| Compound | Space group | Theory | Result |
|---|---|---|---|
| ordered BaNCSI₀.₅Cl₀.₅ | Pm | MACE-MPA-0+D3(BJ) (machine-learned potential) | isotropic shear modulus μ (Hill approximation) 9.57 GPa; E_Hill 26.00 GPa; ω_max(Γ) of the simulation cell 2100 cm^-1; mixing energy relative to BaNCSCl and BaNCSI in the P21/m structure 16.60 meV atom⁻¹; Poisson's ratio from the Hill-averaged bulk and shear moduli 0.358; longitudinal sound velocity v_l (polycrystalline) 3.497 km/s |
| LiCuO₂ | C2/m | SevenNet-l3i5 (machine-learned potential) | isotropic shear modulus μ (Hill approximation) 37.21 GPa; E_Hill 97.87 GPa; Poisson's ratio from the Hill-averaged bulk and shear moduli 0.315; longitudinal sound velocity v_l (polycrystalline) 5.628 km/s; v_t (polycrystal) 2.924 km/s; θ_D^el 455.6 K |
| Cs₃Cd₂PbF₉ | P-3m1 | PET-MAD-S 1.6+D3(BJ) (machine-learned potential) | isotropic shear modulus μ (Hill approximation) 23.53 GPa; E_Hill 62.03 GPa; ω_max(Γ) of the simulation cell 462.9 cm^-1; mixing energy relative to CsPbF₃ and CsCdF₃ in the Pm-3m structure -2.991 meV atom⁻¹; Poisson's ratio from the Hill-averaged bulk and shear moduli 0.318; longitudinal sound velocity v_l (polycrystalline) 3.892 km/s |
| Fe₄Ni | I4/mmm | PET-OMat-S (machine-learned potential) | isotropic shear modulus μ (Hill approximation) 55.12 GPa; E_Hill 146.6 GPa; c11 172.1 GPa; c12 138.8 GPa; c13 119.7 GPa; c33 187.8 GPa |